Crystal & System & Theory & Remark & XPS chemical shift of Hf 4f7/2 from the substrate component [eV] & Hf 4f7/2 core-level shift excluding final-state screening, relative to the same line of the substrate [eV] & Hf 4f7/2 XPS shift due to final-state effects, measured from the substrate's own peak [eV] \\
\hline
fluorinated monoclinic HfO2(-111), with 18.3 F per nm² & surface Hf atom (bonded to 3 O and 4 F, and to O of the adsorbate; 2.1 Å below the adsorbate-free surface's top heavy atom) beside intact adsorbed EtCOOH, coverage 0.76 per nm² & r²SCAN ΔSCF on r²SCAN+rVV10 geometries & its lab check passed, but had no case like this; the surface is metastable, as it has a lower form; a bond of the surface opens; less sure for a transition metal in a compound & 1.07 & 0.84 & 0.23 \\